Relaxed structures from a DFT study of the reaction O-WF5* + iPrOH → O-WF4(OiPr)* + HF (co-reactant's ligand exchange; following O-H* + WF6 → O-WF5* + HF; the grafted W is bonded to one O of the surface) on α-cristobalite SiO2(101) with 4.9 single silanols per nm²

They can include metastable forms, forms that only their symmetry keeps from distorting, and reference structures, such as a clean host or a free molecule. Many lattices were held, and may come from another functional. Learned potentials proposed many of the starting structures, and made any amorphous part.

A slab (3 C, 4 F, 22 H, 65 O, 32 Si and 1 W atoms), relaxed in r2SCAN+rVV10 with the first 40 atoms held:
127
Lattice="12.8567 0 0 -2.0524 12.6918 0 0 0 25" pbc="T T F"
H 7.08 2.814 6
H 3.353 5.987 6
H -0.375 9.16 6
H 8.755 12.333 6
H 1.73 0.184 6.474
H 10.859 3.357 6.474
H 7.132 6.53 6.474
H 3.405 9.703 6.474
O 5.86 1.102 7.332
O 2.133 4.275 7.332
O 11.262 7.448 7.332
O 7.535 10.621 7.332
Si 6.589 2.542 7.355
Si 2.862 5.715 7.355
Si -0.866 8.888 7.355
Si 8.264 12.061 7.355
Si 2.254 0.294 7.843
O 9.266 0.518 7.774
Si 11.383 3.467 7.843
O 5.539 3.691 7.774
Si 7.656 6.64 7.843
O 1.812 6.864 7.774
Si 3.929 9.813 7.843
O 10.942 10.037 7.774
O 0 2.816 7.898
O 9.129 5.989 7.898
O 5.402 9.162 7.898
O 1.675 12.335 7.898
Si 5.232 0.017 8.345
O 2.383 1.84 8.29
Si 1.505 3.19 8.345
O 11.512 5.013 8.29
Si 10.634 6.363 8.345
O 7.785 8.186 8.29
Si 6.907 9.536 8.345
O 4.058 11.358 8.29
O 7.806 2.577 8.414
O 4.078 5.75 8.414
O 0.351 8.923 8.414
O 9.48 12.096 8.414
Si 9.11 1.723 8.845
O 10.41 2.679 8.866
Si 5.378 4.892 8.857
O 6.68 5.849 8.865
Si 1.646 8.064 8.853
O 2.955 9.015 8.868
Si 10.779 11.237 8.851
O -0.774 12.193 8.867
O 5.251 0.637 9.837
O 1.539 3.837 9.821
O 10.666 7.019 9.816
O 6.919 10.147 9.841
O 8.951 1.149 10.347
O 1.401 7.492 10.341
O 10.561 10.661 10.343
O 5.202 4.316 10.358
O 0.132 2.139 11.234
O 9.199 5.36 11.211
Si 4.601 0.385 11.291
Si 0.884 3.574 11.265
Si 9.996 6.77 11.256
Si 6.297 9.922 11.312
O 1.782 11.655 11.289
O 5.503 8.518 11.356
O 3.584 1.591 11.635
O -0.162 4.754 11.606
O 8.983 7.974 11.606
O 5.296 11.155 11.636
Si 9.457 1.397 11.863
Si 5.683 4.522 11.894
Si 1.932 7.653 11.863
Si 11.095 10.841 11.861
O 3.4 7 11.974
O -0.295 10.198 12.02
O 10.913 0.767 12.146
O 7.163 3.914 12.13
O 9.57 2.961 12.235
O 5.789 6.082 12.291
O 2.072 9.206 12.289
O -1.626 12.405 12.253
O 5.784 0.429 12.403
Si 12.475 1.101 12.375
O 2.046 3.604 12.389
Si 8.703 4.322 12.358
O 11.16 6.765 12.379
Si 4.897 7.429 12.405
O 7.477 9.967 12.418
Si 1.232 10.583 12.385
Si -0.387 5.89 12.743
Si 5.089 12.318 12.73
O 8.393 0.64 12.82
Si 3.362 2.737 12.761
O 4.647 3.712 12.839
O 0.9 6.862 12.832
Si 8.789 9.082 12.775
O 10.06 10.082 12.844
O -0.133 1.768 13.845
O 8.932 5.006 13.821
O 1.372 11.268 13.845
O 4.826 8.011 13.903
H 0.791 1.759 14.144
H 9.848 5 14.141
O 2.978 2.057 14.191
O -0.766 5.177 14.16
O 8.53 8.37 14.207
O 4.938 11.643 14.202
H 8.666 7.417 14.269
H 8.13 11.975 14.323
H -0.343 4.333 14.355
H 5.579 8.357 14.392
H 3.498 1.305 14.498
H 1.921 10.844 14.522
H 9.393 1.656 14.984
C 8.528 11.842 15.332
H 9.579 12.14 15.325
H 8.465 10.787 15.609
F 3.227 10.467 15.758
H 10.868 1.849 15.945
C 9.834 1.497 15.97
F 5.686 9.76 15.963
W 4.838 11.427 16.049
F 5.844 0.276 16.169
C 9.828 0.023 16.315
O 6.404 12.267 16.349
H 9.276 2.077 16.707
H 8.142 12.556 17.336
F 4.527 11.164 17.863

A slab (3 C, 4 F, 22 H, 65 O, 32 Si and 1 W atoms), relaxed in r2SCAN+rVV10 with the first 40 atoms held:
127
Lattice="12.8567 0 0 -2.0524 12.6918 0 0 0 25" pbc="T T F"
H 7.08 2.814 6
H 3.353 5.987 6
H -0.375 9.16 6
H 8.755 12.333 6
H 1.73 0.184 6.474
H 10.859 3.357 6.474
H 7.132 6.53 6.474
H 3.405 9.703 6.474
O 5.86 1.102 7.332
O 2.133 4.275 7.332
O 11.262 7.448 7.332
O 7.535 10.621 7.332
Si 6.589 2.542 7.355
Si 2.862 5.715 7.355
Si -0.866 8.888 7.355
Si 8.264 12.061 7.355
Si 2.254 0.294 7.843
O 9.266 0.518 7.774
Si 11.383 3.467 7.843
O 5.539 3.691 7.774
Si 7.656 6.64 7.843
O 1.812 6.864 7.774
Si 3.929 9.813 7.843
O 10.942 10.037 7.774
O 0 2.816 7.898
O 9.129 5.989 7.898
O 5.402 9.162 7.898
O 1.675 12.335 7.898
Si 5.232 0.017 8.345
O 2.383 1.84 8.29
Si 1.505 3.19 8.345
O 11.512 5.013 8.29
Si 10.634 6.363 8.345
O 7.785 8.186 8.29
Si 6.907 9.536 8.345
O 4.058 11.358 8.29
O 7.806 2.577 8.414
O 4.078 5.75 8.414
O 0.351 8.923 8.414
O 9.48 12.096 8.414
Si 9.11 1.722 8.846
O 10.409 2.679 8.866
Si 5.379 4.892 8.854
O 6.68 5.85 8.865
Si 1.649 8.065 8.857
O 2.954 9.019 8.866
Si 10.776 11.237 8.85
O -0.773 12.188 8.868
O 5.242 0.64 9.835
O 1.544 3.831 9.824
O 10.675 7.023 9.814
O 6.905 10.167 9.835
O 8.944 1.145 10.347
O 10.522 10.664 10.336
O 5.21 4.305 10.351
O 1.45 7.49 10.354
O 0.145 2.127 11.242
O 9.21 5.35 11.19
Si 10 6.765 11.247
Si 4.592 0.397 11.292
Si 0.896 3.563 11.272
O 5.486 8.523 11.314
Si 6.283 9.928 11.303
O 1.774 11.667 11.296
O 3.584 1.608 11.642
O -0.153 4.746 11.606
O 8.978 7.96 11.594
O 5.283 11.148 11.673
Si 11.074 10.827 11.85
Si 9.46 1.385 11.861
Si 5.694 4.523 11.883
Si 1.94 7.671 11.89
O -0.315 10.175 11.947
O 10.916 0.755 12.13
O 7.175 3.919 12.137
O 3.411 7.045 12.092
O 9.576 2.952 12.229
Si 8.721 4.318 12.343
O 5.805 6.087 12.253
O 2.054 9.227 12.306
O -1.632 12.385 12.257
O 5.787 0.45 12.39
Si 12.477 1.087 12.377
O 2.054 3.606 12.399
O 11.157 6.755 12.377
Si 4.941 7.447 12.408
O 7.469 9.96 12.401
Si 1.188 10.592 12.371
Si -0.385 5.884 12.738
Si 5.08 12.331 12.744
O 8.393 0.641 12.827
Si 3.373 2.746 12.782
O 4.662 3.726 12.841
O 0.893 6.866 12.833
Si 8.772 9.072 12.759
O 10.057 10.051 12.841
O -0.153 1.763 13.844
O 8.979 5.01 13.802
O 1.227 11.276 13.83
O 5.058 8.052 13.904
H 9.91 5.017 14.083
H 0.749 1.703 14.194
O 3.022 2.089 14.221
O -0.773 5.166 14.153
O 8.44 8.341 14.172
O 4.877 11.718 14.244
H -0.366 4.311 14.337
H 8.734 7.428 14.277
H 5.936 8.236 14.258
H 7.019 2.556 14.508
H 1.755 10.887 14.542
H 3.611 1.415 14.592
H 9.469 1.802 14.923
F 5.019 0.403 15.478
C 6.984 2.879 15.552
H 7.31 3.921 15.592
F 3.062 10.578 15.758
H 5.955 2.815 15.907
C 9.368 2.092 15.97
W 4.362 11.929 16.023
H 9.733 3.115 16.086
O 7.481 0.663 16.311
C 7.916 2.037 16.397
H 9.984 1.431 16.582
F 5.558 10.647 16.601
H 7.817 2.293 17.458
F 3.666 12.046 17.749

A slab (3 C, 4 F, 22 H, 65 O, 32 Si and 1 W atoms), relaxed in r2SCAN+rVV10 with the first 40 atoms held:
127
Lattice="12.8567 0 0 -2.0524 12.6918 0 0 0 25" pbc="T T F"
H 7.08 2.814 6
H 3.353 5.987 6
H -0.375 9.16 6
H 8.755 12.333 6
H 1.73 0.184 6.474
H 10.859 3.357 6.474
H 7.132 6.53 6.474
H 3.405 9.703 6.474
O 5.86 1.102 7.332
O 2.133 4.275 7.332
O 11.262 7.448 7.332
O 7.535 10.621 7.332
Si 6.589 2.542 7.355
Si 2.862 5.715 7.355
Si -0.866 8.888 7.355
Si 8.264 12.061 7.355
Si 2.254 0.294 7.843
O 9.266 0.518 7.774
Si 11.383 3.467 7.843
O 5.539 3.691 7.774
Si 7.656 6.64 7.843
O 1.812 6.864 7.774
Si 3.929 9.813 7.843
O 10.942 10.037 7.774
O 0 2.816 7.898
O 9.129 5.989 7.898
O 5.402 9.162 7.898
O 1.675 12.335 7.898
Si 5.232 0.017 8.345
O 2.383 1.84 8.29
Si 1.505 3.19 8.345
O 11.512 5.013 8.29
Si 10.634 6.363 8.345
O 7.785 8.186 8.29
Si 6.907 9.536 8.345
O 4.058 11.358 8.29
O 7.806 2.577 8.414
O 4.078 5.75 8.414
O 0.351 8.923 8.414
O 9.48 12.096 8.414
Si 9.11 1.724 8.844
Si 1.646 8.064 8.847
O 10.409 2.679 8.867
Si 5.375 4.892 8.854
O 6.68 5.848 8.866
O 2.955 9.016 8.869
Si 10.782 11.236 8.852
O -0.773 12.194 8.866
O 5.273 0.641 9.833
O 1.531 3.845 9.819
O 10.665 7.011 9.821
O 6.913 10.146 9.844
O 8.95 1.149 10.347
O 5.18 4.306 10.347
O 1.395 7.48 10.326
O 10.595 10.649 10.346
Si 4.644 0.382 11.293
O 0.183 2.143 11.262
Si 0.917 3.587 11.286
O 9.233 5.368 11.271
Si 10.057 6.764 11.29
Si 6.341 9.912 11.333
O 1.847 11.642 11.296
O 5.596 8.487 11.417
O 3.609 1.564 11.646
O -0.127 4.755 11.662
O 9.05 7.97 11.665
O 5.312 11.111 11.7
O 3.463 6.955 11.847
Si 1.996 7.622 11.821
Si 9.499 1.378 11.85
Si 5.715 4.474 11.868
Si -1.695 10.839 11.854
O 7.197 3.844 12.016
O -0.227 10.192 12.014
O 10.955 0.729 12.081
O 2.159 9.178 12.239
O -1.567 12.402 12.232
O 9.606 2.935 12.254
O 5.841 6.027 12.294
O 5.837 0.437 12.395
Si 12.507 1.086 12.369
O 2.115 3.616 12.37
Si 8.716 4.28 12.354
O 11.238 6.762 12.385
Si 4.929 7.365 12.389
O 7.55 10.005 12.406
Si 1.311 10.544 12.366
Si 5.129 12.321 12.746
O 8.456 0.608 12.824
Si 3.398 2.721 12.765
O 4.708 3.664 12.843
Si -0.303 5.907 12.8
O 0.999 6.861 12.834
Si 8.85 9.111 12.79
O 10.142 10.081 12.858
O 1.497 11.187 13.849
O -0.198 1.7 13.864
O 8.942 4.844 13.864
O 4.754 7.873 13.902
H 8.651 5.74 14.074
H 0.697 1.929 14.155
O 3.01 2.042 14.193
O 8.585 8.361 14.209
O -0.486 5.287 14.28
O 4.963 11.715 14.254
H 3.425 1.204 14.423
H 5.381 8.42 14.387
H 8.453 11.974 14.355
H 11.518 4.879 14.465
H 1.996 10.676 14.499
H 7.955 8.776 14.81
H 9.462 1.597 14.943
F 6.183 9.665 15.447
C 8.852 11.935 15.372
H 9.849 12.378 15.359
F 3.629 10.104 15.744
H 8.937 10.894 15.691
C 9.874 1.497 15.948
H 10.86 1.965 15.96
W 5.149 11.184 16.019
C 10.023 0.036 16.312
O 6.658 12.125 16.294
F 4.025 12.514 16.639
H 9.223 2.014 16.654
H 8.309 12.619 17.349
F 5.209 10.441 17.725

A slab (3 C, 4 F, 22 H, 65 O, 32 Si and 1 W atoms), relaxed in r2SCAN+rVV10 with the first 40 atoms held:
127
Lattice="12.8567 0 0 -2.0524 12.6918 0 0 0 25" pbc="T T F"
H 7.08 2.814 6
H 3.353 5.987 6
H -0.375 9.16 6
H 8.755 12.333 6
H 1.73 0.184 6.474
H 10.859 3.357 6.474
H 7.132 6.53 6.474
H 3.405 9.703 6.474
O 5.86 1.102 7.332
O 2.133 4.275 7.332
O 11.262 7.448 7.332
O 7.535 10.621 7.332
Si 6.589 2.542 7.355
Si 2.862 5.715 7.355
Si -0.866 8.888 7.355
Si 8.264 12.061 7.355
Si 2.254 0.294 7.843
O 9.266 0.518 7.774
Si 11.383 3.467 7.843
O 5.539 3.691 7.774
Si 7.656 6.64 7.843
O 1.812 6.864 7.774
Si 3.929 9.813 7.843
O 10.942 10.037 7.774
O 0 2.816 7.898
O 9.129 5.989 7.898
O 5.402 9.162 7.898
O 1.675 12.335 7.898
Si 5.232 0.017 8.345
O 2.383 1.84 8.29
Si 1.505 3.19 8.345
O 11.512 5.013 8.29
Si 10.634 6.363 8.345
O 7.785 8.186 8.29
Si 6.907 9.536 8.345
O 4.058 11.358 8.29
O 7.806 2.577 8.414
O 4.078 5.75 8.414
O 0.351 8.923 8.414
O 9.48 12.096 8.414
Si 9.111 1.723 8.849
Si 1.645 8.066 8.85
Si 10.776 11.237 8.846
O 10.411 2.678 8.865
Si 5.379 4.894 8.858
O 6.681 5.849 8.865
O 2.956 9.014 8.87
O -0.772 12.187 8.869
O 5.255 0.624 9.841
O 1.556 3.832 9.824
O 10.699 7.016 9.812
O 6.912 10.131 9.855
O 1.392 7.494 10.339
O 10.512 10.656 10.325
O 8.956 1.153 10.354
O 5.199 4.34 10.367
O 0.2 2.08 11.215
O 9.248 5.307 11.169
Si 10.032 6.723 11.242
Si 4.637 0.35 11.306
Si 0.927 3.526 11.274
O 5.505 8.48 11.349
Si 6.329 9.872 11.34
O 1.848 11.603 11.308
O -0.137 4.685 11.635
O 9.001 7.912 11.584
O 3.609 1.537 11.673
O 5.335 11.09 11.738
Si 11.105 10.799 11.822
Si 9.498 1.381 11.864
Si 5.699 4.511 11.902
Si 1.924 7.62 11.858
O -0.284 10.134 11.856
O 3.397 6.975 11.957
O 10.958 0.744 12.099
O 7.187 3.913 12.093
O -1.591 12.349 12.248
O 9.596 2.941 12.258
Si 8.729 4.302 12.336
O 2.074 9.164 12.336
Si 1.201 10.534 12.349
O 5.838 0.403 12.395
Si 12.52 1.055 12.358
O 2.091 3.558 12.396
O 5.784 6.062 12.355
O 11.189 6.713 12.37
Si 4.89 7.406 12.403
O 7.518 9.871 12.438
O 8.454 0.613 12.83
Si 3.401 2.693 12.795
O 4.688 3.671 12.842
Si -0.37 5.832 12.755
O 0.916 6.812 12.833
Si 8.851 9.007 12.768
O 10.108 10.022 12.828
Si 5.141 12.313 12.767
O -0.109 1.732 13.822
O 8.928 5.038 13.78
O 1.153 11.192 13.821
O 4.943 8.009 13.912
H 9.828 5.014 14.14
H 0.792 1.673 14.176
O 3.045 2.047 14.239
O -0.748 5.144 14.182
H 8.603 7.299 14.176
O 8.723 8.258 14.2
H 4.221 8.574 14.208
O 4.986 11.732 14.287
H -0.368 4.278 14.37
H 1.706 10.818 14.518
H 3.632 1.378 14.617
H 6.717 9.365 15.166
H 7.703 11.64 15.166
F 4.988 0.089 15.457
F 3.193 10.186 15.465
H 8.922 10.464 15.688
C 7.976 10.938 15.957
W 4.331 11.618 16.024
C 6.929 9.856 16.12
O 5.676 10.509 16.473
F 7.27 0.442 16.604
H 8.159 8.309 16.894
H 8.113 11.487 16.892
C 7.249 8.836 17.185
H 6.442 8.108 17.281
F 3.463 11.503 17.661
H 7.414 9.321 18.149

A slab (3 C, 4 F, 22 H, 65 O, 32 Si and 1 W atoms), relaxed in r2SCAN+rVV10 with the first 40 atoms held:
127
Lattice="12.8567 0 0 -2.0524 12.6918 0 0 0 25" pbc="T T F"
H 7.08 2.814 6
H 3.353 5.987 6
H -0.375 9.16 6
H 8.755 12.333 6
H 1.73 0.184 6.474
H 10.859 3.357 6.474
H 7.132 6.53 6.474
H 3.405 9.703 6.474
O 5.86 1.102 7.332
O 2.133 4.275 7.332
O 11.262 7.448 7.332
O 7.535 10.621 7.332
Si 6.589 2.542 7.355
Si 2.862 5.715 7.355
Si -0.866 8.888 7.355
Si 8.264 12.061 7.355
Si 2.254 0.294 7.843
O 9.266 0.518 7.774
Si 11.383 3.467 7.843
O 5.539 3.691 7.774
Si 7.656 6.64 7.843
O 1.812 6.864 7.774
Si 3.929 9.813 7.843
O 10.942 10.037 7.774
O 0 2.816 7.898
O 9.129 5.989 7.898
O 5.402 9.162 7.898
O 1.675 12.335 7.898
Si 5.232 0.017 8.345
O 2.383 1.84 8.29
Si 1.505 3.19 8.345
O 11.512 5.013 8.29
Si 10.634 6.363 8.345
O 7.785 8.186 8.29
Si 6.907 9.536 8.345
O 4.058 11.358 8.29
O 7.806 2.577 8.414
O 4.078 5.75 8.414
O 0.351 8.923 8.414
O 9.48 12.096 8.414
Si 9.11 1.721 8.846
Si 10.778 11.238 8.848
O 10.409 2.679 8.866
Si 5.377 4.891 8.853
O 6.679 5.848 8.867
Si 1.65 8.066 8.854
O 2.955 9.019 8.868
O -0.773 12.191 8.867
O 5.262 0.638 9.837
O 1.548 3.837 9.82
O 10.637 7.006 9.828
O 6.926 10.169 9.828
O 8.948 1.128 10.341
O 5.175 4.301 10.343
O 10.551 10.663 10.338
O 1.449 7.495 10.352
O 0.136 2.134 11.218
Si 4.618 0.371 11.291
Si 0.896 3.564 11.265
O 9.221 5.353 11.283
Si 10.009 6.768 11.296
O 5.544 8.483 11.284
Si 6.311 9.909 11.293
O 1.804 11.638 11.267
O 3.595 1.566 11.648
O -0.141 4.747 11.616
O 5.277 11.107 11.641
O 9.004 7.971 11.677
Si -1.745 10.848 11.845
Si 9.465 1.363 11.856
Si 5.692 4.481 11.868
Si 1.956 7.658 11.881
O -0.283 10.185 11.968
O 10.928 0.732 12.114
O 7.165 3.851 12.052
O 3.433 7.028 12.06
O 9.577 2.925 12.225
O -1.59 12.41 12.235
O 5.805 6.041 12.268
O 2.083 9.211 12.319
O 5.795 0.398 12.41
Si 12.482 1.092 12.355
O 2.06 3.58 12.388
Si 8.69 4.273 12.373
O 11.204 6.769 12.385
Si 4.97 7.418 12.364
O 7.49 9.969 12.39
Si 1.23 10.584 12.364
Si 5.099 12.282 12.728
O 8.409 0.591 12.812
Si 3.374 2.717 12.769
O 4.662 3.692 12.837
Si -0.358 5.88 12.759
O 0.934 6.852 12.841
Si 8.811 9.124 12.808
O 10.094 10.103 12.85
O -0.153 1.766 13.825
O 5.223 8.133 13.801
O 1.327 11.29 13.819
O 8.787 4.871 13.874
H 0.759 1.741 14.154
O 3.004 2.055 14.209
H 9.661 5.102 14.214
O -0.699 5.172 14.182
O 4.949 11.6 14.206
H -0.4 4.264 14.307
O 8.627 8.536 14.303
H 3.544 1.323 14.528
H 7.761 8.163 14.504
H 1.846 10.848 14.508
H 4.718 7.907 14.585
H 7.903 11.482 14.566
H 10.323 0.479 14.983
C 8.344 12.135 15.321
H 9.402 11.877 15.418
F 3.157 10.323 15.618
F 5.665 0.27 15.965
W 4.665 11.419 16.029
F 5.527 9.763 16.183
O 6.244 12.177 16.481
C 7.666 11.96 16.66
H 7.737 10.917 16.995
H 10.116 1.253 17.387
C 10.209 0.219 17.727
F 4.096 11.303 17.801
H 11.264 0.018 17.926
H 9.649 0.095 18.655
